{"compound": "vtms adsorbed on Al/Cu-terminated θ-CuAl2(101)", "system": "vtms: vinyltrimethylsilane, SiC5H12", "method": "detailed balance with unit sticking on optB88-vdW//rev-vdW-DF2", "remark": "the same calculation in rev-vdW-DF2 missed its lab check on binding energies", "log10 of the desorption rate constant in s⁻¹ (200 °C)": 8.0, "log10 of the desorption rate constant in s⁻¹ (300 °C)": 9.7, "log10 of the desorption rate constant in s⁻¹ (400 °C)": 10.9}
{"compound": "CH3CH2CH2CH3/Rh(100) adsorption system", "method": "detailed balance with unit sticking on r²SCAN+rVV10//rev-vdW-DF2", "remark": "the same calculation in rev-vdW-DF2 missed its lab check on binding energies", "log10 of the desorption rate constant in s⁻¹ (200 °C)": 7.8, "log10 of the desorption rate constant in s⁻¹ (300 °C)": 9.1, "log10 of the desorption rate constant in s⁻¹ (400 °C)": 10.0}
{"compound": "CH3NCCH2 adsorbed on Al-terminated Ni2Al3(10-11)", "method": "detailed balance with unit sticking on r²SCAN+rVV10//rev-vdW-DF2", "remark": "the same calculation in rev-vdW-DF2 missed its lab check on binding energies", "log10 of the desorption rate constant in s⁻¹ (200 °C)": -16.5, "log10 of the desorption rate constant in s⁻¹ (300 °C)": -10.3, "log10 of the desorption rate constant in s⁻¹ (400 °C)": -6.0}
{"compound": "IrF4/Ir(100) adsorption system", "method": "detailed balance with unit sticking on rev-vdW-DF2", "remark": "this method missed its lab check on binding energies", "log10 of the desorption rate constant in s⁻¹ (200 °C)": -14.1, "log10 of the desorption rate constant in s⁻¹ (300 °C)": -8.7, "log10 of the desorption rate constant in s⁻¹ (400 °C)": -4.9}